{"formula": "La3Ti2N6", "case": "(101) film, about 8 Å thick (on the ordered crystal's own axes), with V for the outermost Ti", "xc": "r2SCAN", "ionisation energy [eV]": 4.23}
{"formula": "BaSr3Sb2O", "sg": "I4mm", "case": "F substituting for O, 1 in 5", "xc": "r2SCAN", "lattice parameter along the a axis [Å]": 5.029, "cell parameter along the c axis [Å]": 17.80, "⟨d⟩ from the doped site to its 5 NNs [Å]": 2.682, "relative change in volume per atom [%]": 0.178}
{"formula": "rhombohedral MoWS2Te2", "sg": "R3m, #160", "case": "chromium-on-molybdenum substitution, 1 in 4", "xc": "r²SCAN+rVV10", "remark": "doubtful", "total spin moment ms of the cell [μB]": 0.222, "largest local magnetic moment (spin contribution) [μB]": 1.922}
{"formula": "hexagonal W3BaSe3", "sg": "P63/m, #176", "xc": "optPBE-vdW", "E_f [eV per atom]": -0.62}
{"formula": "K2NiF4-type potassium tetrafluorocobaltate(II)", "sg": "I4/mmm, #139", "case": "(001) facet, 6.5 Å film", "xc": "HSE06", "net spin moment [μB per atom]": 0.43}
{"formula": "orthorhombic AlCoNb", "sg": "Pnma, #62", "case": "(001) facet, 10.9 Å film", "xc": "HSE06", "average DOS within approximately ±0.2 eV of the Fermi level [states/eV per atom]": 0.501}
{"formula": "trigonal Al2GaN2As", "sg": "P3m1, #156", "case": "neutral nitrogen antisite on the arsenic site (site 2 of 2), 48-atom cell", "xc": "PBEsol", "average DOS within approximately ±0.4 eV of the Fermi level [states/eV per atom]": 0.125}
{"formula": "TiCr2", "sg": "Fd-3m", "case": "Zr substituting for Cr, 1 in 16", "xc": "PBEsol", "average DOS within approximately ±0.4 eV of the Fermi level [states/eV per atom]": 0.784}
{"formula": "Mn3B2", "sg": "P4/mbm", "case": "(101) surface, 3.8 Å film", "xc": "r2SCAN", "net spin moment [μB per atom]": 1.48}
{"formula": "Ba2CdPoO6", "sg": "Fm-3m", "case": "As substituting for Po, 1 in 4", "xc": "AM05", "remark": "doubtful: it includes the strain energy of another functional's geometry", "substitution energy E_sub [eV]": -0.54}
{"formula": "Y2SnTe4", "sg": "C2/m", "case": "(001) surface, 20.3 Å film", "xc": "PBEsol", "surface formation energy [J/m2]": 0.90}
{"formula": "orthorhombic Ni4Pt3Fe", "sg": "Immm, #71", "case": "(010) facet, 7.5 Å film", "xc": "r²SCAN+rVV10", "net spin moment [μB per atom]": 0.98}
{"formula": "monoclinic InSc3Ca2O8", "sg": "Cm, #8", "xc": "PBEsol", "cell volume per atom [A^3/atom]": 11.9}
{"formula": "hexagonal Cu4Sc4PO7", "sg": "P-6m2, #187", "case": "middle pair", "xc": "PBEsol", "remark": "doubtful", "pairwise interaction energy ΔE_int (positive = repulsive) [eV]": 2.631}
{"formula": "rhombohedral InSbSe2", "sg": "R-3m, #166", "case": "(10-10) facet, 9.6 Å film", "xc": "HSE12s", "calculated smallest valence-to-conduction band gap at the same k-point [eV]": 0.429}
{"formula": "Hg2Ge2P3As", "sg": "C2", "case": "N substituting for P (site 2 of 2), 1 in 12", "xc": "HISS", "calculated largest energy gap near the Fermi level [eV]": 0.994, "calculated HOMO-LUMO energy gap ΔEHL [eV]": 0.994}